Task: estimate the DFT-PBE result for a 2D slab of FeS.
Answer: electronic DOS in a window of about ±0.4 eV centered on the Fermi energy 0.529 states/eV per atom

Task: estimate the PBE+D3(BJ) result for a neutral missing selenium atom in hexagonal WSSe (space group No. 187) (24 atoms/cell).
Answer: average outward displacement of the defect's nearest neighbors -0.076 angstrom and maximum host-atom displacement Δr_max 0.098 angstrom

Task: estimate the r²SCAN+D3(BJ) result for monoclinic NbZrS2Te2 (space group No. 10).
Answer: electronic DOS in a window of about ±0.2 eV centered on the Fermi energy 0.515 states/eV per atom

Task: estimate the vdW-DF-cx result for rhombohedral ZnSiN2 (space group No. 160).
Answer: electron effective mass 0.21 m_e